Calculated properties

With PBEsol on r2SCAN+rVV10 geometries, we obtain for a free-standing (001) slab of antipolar orthorhombic (Pbca) HfO$_{2}$ with 6 cation layers (hkl with respect to a = 10.0 Å, b = 5.2 Å, c = 5.0 Å, bare surfaces, 1 La on Hf sites and 1 interstitial H per 52 Å² supercell, dopants in the first cation layer) (remark: the same calculation in r2SCAN+rVV10 missed its lab check; includes a rearrangement of a face with the dopants in the middle) a La segregation energy with respect to the middle of the slab (negative values favour segregation) of -2.464 eV per La. Calculations on a free-standing (001) slab of antipolar orthorhombic (Pbca) ZrO$_{2}$ with 6 cation layers (indexed with a = 10.1 Å, b = 5.3 Å, c = 5.1 Å, no adsorbates, La-doped in the first cation layer, 2 La on Zr sites and 1 O vacancy per 53 Å² cell) with r2SCAN+rVV10 (remark: this method missed its lab check; the doped film is only metastable with the dopants in the middle) yield a La segregation energy with respect to the middle of the slab (negative values favour segregation) of -1.234 eV per La.